Simulation summary

Crystal  Space group  Case  Theory  Result
AlB2-type CrB2  No. 191  under biaxial strain of +2.25% in the (11-20) plane, other dimensions fixed  r²SCAN+SOC  net magnetic moment μ 0.70 μB per atom
Pt3HfB  No. 221  at the lattice parameters of HfRh3B  mBEEF  average DOS within approximately ±0.2 eV of the Fermi level 0.678 states/eV per atom